Computed values

compound  case  method  remark  center of the conduction-band Sc d level relative to the valence band edge [eV]  energy above the valence band edge of the bottom of the conduction-band Sc d level [eV]  upper edge of the Sc d level in the conduction band relative to the VBM [eV]  fractional occupation of the Sc d level in the conduction band [%]  Sc contribution to the Sc d-derived level in the conduction band [%]
scandium-doped R3m InGaZnO4 with a dopant concentration of 1.4×10²¹ cm⁻³ (11.1% of the indium sites)  crystal with separate Ga and Zn layers, neutral dopants in a periodic supercell, undoped r2SCAN lattice parameters, without SOC  HSE06 on r2SCAN geometries  not checked against measurements  6.59  6.34  6.95  0.0  55